Computed values

Compound & Symmetry & Functional & Bulk modulus B [GPa] & observed \\
\hline
trigonal AlInAsSb & P3m1 & PET-OMat-S (machine-learned potential) & 49 & - \\
C & Fd-3m & MACE-MPA-0 (machine-learned potential) & 359 & bulk modulus = 450 GPa (diamond) \\
CrMoN2 & Pmm2 & SevenNet-0 (machine-learned potential) & 342 & - \\
monoclinic Hg2SSe & Cm & PET-OMAD-S (machine-learned potential) & 53 & - \\
TaWC2 & P4/mmm & PET-OMat-S (machine-learned potential) & 340 & - \\
trigonal Zn3S2Se & P3m1 & DFT-PBE & 65 & - \\
cubic ZrNiF6 & Fm-3m & DFT-PBE & 84 & - \\
trigonal HgMg2PAs & P3m1 & DFT (LDA) & 66 & - \\
hexagonal CdAu & P-6m2 & revPBE & 85 & - \\
trigonal HgCdSSe & P3m1 & PET-OMAD-S (machine-learned potential) & 54 & - \\
HfMoN2 & P-6m2 & DFT-PBE & 287 & - \\
cubic Ga12Th & Fm-3m & DFT-PBEsol & 63 & - \\